Simulation summary

monoclinic ZrO2 (P21/c), Hf on Zr's site next to interstitial O, charge -1, spin 1/2, about C1 symmetry, nucleus: Zr with 8 O at 2.07 to 2.33 Å, 2.11 Å from the atom with the most spin by DD-PBE0 on HSE06 geometries (remark: this charge is never the stable one) -> ⁹¹Zr quadrupole coupling constant C_Q 25.5 MHz, spin-up minus spin-down electron count in the atom's Voronoi cell -0.017 electrons